Within r2SCAN, an O atom (bonded to 1 In, 1 Ga and 1 Zn at 1.84 to 2.07 Å) in melt-quenched amorphous InGaZnO4 (quench rate 3 K/ps) (no defects, quench #2) (remark: such values missed their lab check; a learned potential made the glass) is found to have an electric quadrupole coupling constant C_Q of the O-17 nucleus of 4.32 MHz and an asymmetry ηQ of the quadrupole coupling tensor of 0.39.
Within r2SCAN, an O atom (bonded to 2 In and 1 Ga at 1.85 to 2.26 Å) in a-In–Ga–Zn–O with cation ratio In:Ga:Zn = 2:1:1 (no defects, quench #4) (remark: such values missed their lab check; a learned potential made the glass) is found to have an electric quadrupole coupling constant C_Q of the O-17 nucleus of 5.28 MHz and an asymmetry ηQ of the quadrupole coupling tensor of 0.30.